Calculated properties

Task: estimate the r2SCAN result for interstitial Be in amorphous W36Si14N50 (relaxed from the largest voids, mean over sites) (remark: a learned potential made the glass).
Answer: local moment on the Be atom at the top of the lowest migration barrier 0 Bohr magnetons and Be nearest-neighbor distance in the transition state of the easiest hop 1.60 Å

Q: What does r2SCAN give for Be substituted at the Ni position in non-crystalline Ni55W45 (mean over sites) (remark: a learned potential made the glass)?
A: The atomic magnetic moment of Be is 0 Bohr magnetons and the distance from Be to its nearest neighbor is 2.23 Å.